Computed values

| compound | space group | system | functional | remark | result |
|---|---|---|---|---|---|
| SbH4I | P4/nmm | - | HSE06+D3 | - | crystal density 3.942 g/cm^3; ⟨dNN⟩ 1.873 angstrom; lattice constant a 6.563 angstrom; cell length c 4.942 angstrom; average distance from I to its 4 nearest neighbors 2.817 angstrom |
| YPd₂Si₂ | I4/mmm | (100) slab, t_film = 6.1 Å | r²SCAN+SOC | - | vacuum work function 4.3 eV |
| ordered BeSiP₀.₅As₁.₅ | C2 | Ge-on-As substitution (site 1 of 2), x_Ge = 4.17% | HSE06 | - | theoretical widest DOS gap near the Fermi level EF 1.382 eV; theoretical electronic gap between occupied and empty levels 0.000 eV |
| TaSn2S3Te3 | Cm | - | PET-OMAD-S (machine-learned potential) | doubtful: it includes the strain energy of another functional's geometry | heat of formation -0.4 eV/atom |
| Mg₄PdBi | C2/c | neutral Bi on the Mg site (4-fold site), 24-atom simulation cell | r2SCAN | - | density of states within about 0.4 eV of the Fermi energy 0.313 states/eV per atom |
| MoRu₂Si | P4/mmm | - | r2SCAN | - | lattice constant a 2.860 angstrom; cell length c 6.563 angstrom; crystal density 10.09 g/cm^3; ⟨dNN⟩ 2.543 angstrom; shortest interatomic distance 2.478 angstrom |
| Na2PtC6N6 | P-31m | - | PBEsol | - | bulk modulus B0 20 GPa |
| AgCuAl₂Te₄ | I-42m | - | HSE06 | - | effective mass of electrons 0.15 m_0 |
| MnFe5PtCo | Amm2 | - | r2SCAN | - | lattice constant a 2.885 angstrom; b lattice parameter 8.328 angstrom; cell length c 8.285 angstrom; crystal density 9.813 g/cm^3; ⟨dNN⟩ 2.474 angstrom; average distance from Co to its 8 nearest neighbors 2.455 angstrom |
| Ni₅Co₃Cu₃ | Cm | - | AM05 | - | net spin moment 0.7 μ_B/atom |
| KInSbH | R3m | neutral Sb vacancy, 52-atom host supercell, chemical potentials taken from the elemental phases | GAM | doubtful: it includes the strain energy of another functional's geometry | energy of formation 1.5 eV |
| Ag2Si4Bi5As | P1 | - | PBEsol | - | heat of formation 0.3 eV/atom |
| Cs₂TlTiBr₆ | I4/mmm | Cl-on-Br substitution, 1 in every 18 substituted | PBEsol | - | total spin moment per cell 3 μ_B; largest local spin magnetic moment μ_spin 0.875 μ_B |
| K₂TaRuO₆ | Fm-3m | Mo-on-Ta substitution, 1 in every 4 substituted | PBEsol | not the ground state; doubtful | density of states within about 0.4 eV of the Fermi energy 0.379 states/eV per atom; spin polarisation in the vicinity of the Fermi level 8.33 %; total spin moment per cell 6.138 μ_B; largest local spin magnetic moment μ_spin 1.016 μ_B |
| Y6Ga6SeS2 | C2/m | - | r2SCAN | - | average distance from Se to its 6 nearest neighbors 2.911 angstrom; average distance from S to its 6 nearest neighbors 2.860 angstrom |
| In₃SbTe₂ | C2/m | Se-on-Te substitution, 1 in every 10 substituted | PBEsol | - | substitutional energy -0.3 eV |
| SrZn₃Ga | I4mm | neutral interstitial O atom, 25-atom simulation cell | r2SCAN | - | max. displacement of host atoms 0.731 angstrom |
| LaCu2SnSb | P4/nmm | (110) surface, 6.6 Å film | r²SCAN+SOC | doubtful: the cells may differ in a second way, such as a distortion that only some of them made, so their differences needn't come from the stated change | vacuum work function 4.1 eV |
| D03 Fe₃Si | - | - | mBEEF | - | density of states within about 0.4 eV of the Fermi energy 0.736 states/eV per atom; spin polarisation in the vicinity of the Fermi level -15.74 % |
| Hf₂Zr₂NbS₁₀ | P-3m1 | neutral S on the Hf site, 45-atom host supercell, chemical potentials taken from the elemental phases | r²SCAN+D3(BJ) | - | energy of formation 7.2 eV |
| BaMg₁₁Zn | C2/m | neutral native Mg interstitial, 52-atom simulation cell | r2SCAN | - | density of states within about 0.4 eV of the Fermi energy 0.401 states/eV per atom |
| scheelite LiYF₄ | - | (001) slab, t_film = 10.7 Å | r²SCAN+rVV10 | - | CBM depth below vacuum 1.4 eV |
| Sr₃YRhO₆ | R-3c | Ir-on-Rh substitution, 1 in every 4 substituted | HSE06 | - | lattice constant a 9.765 angstrom; cell length c 11.32 angstrom; average distance from the dopant site to its 6 nearest neighbors 2.086 angstrom; volume change per atom 0.167 % |
| Cs2LiPO4 | Cmc21 | neutral Cs vacancy (7-fold site), 32-atom cell, from the pure elements | r2SCAN | - | energy of formation 4.6 eV |
| CaCuBi | P-62m | (10-10) surface, 6.2 Å film | r2SCAN | - | vacuum work function 2.8 eV |
| Cu2ZnSnS4 | Pmn21 | Nb substituting for Sn, 1 in 4 | LDA | - | total spin moment per cell 0.926 μ_B; largest local spin magnetic moment μ_spin 0.640 μ_B |
| M'-type GdTaO₄ | - | Ru-on-Ta substitution, 1 in every 4 substituted | PBE0 | doubtful | theoretical widest DOS gap near the Fermi level EF 3.288 eV |
| Si₄CSn₃ | Cm | - | PBEsol | - | crystal density 4.955 g/cm^3; ⟨dNN⟩ 2.250 angstrom; lattice constant a 17.57 angstrom; b lattice parameter 3.031 angstrom; cell length c 6.060 angstrom; conventional-cell β 93.64 degrees |
| MgScAu₄Zn₂ | R-3m | - | optB88-vdW | - | density of states within about 0.4 eV of the Fermi energy 0.353 states/eV per atom |
| CuAu-type NbIr | - | - | r²SCAN+SOC | - | density of states within about 0.4 eV of the Fermi energy 0.823 states/eV per atom |
| HgZnTe2 | C222 | neutral Te interstitial, 24-atom cell | PBE0-1/3 | doubtful: the cell may not be fully relaxed | theoretical widest DOS gap near the Fermi level EF 1.022 eV; theoretical electronic gap between occupied and empty levels 1.022 eV |
| Co₈Pt | I4/mmm | - | r²SCAN+rVV10 | - | density of states within about 0.4 eV of the Fermi energy 0.795 states/eV per atom; spin polarisation in the vicinity of the Fermi level -66.23 %; largest local spin magnetic moment μ_spin 1.995 μ_B |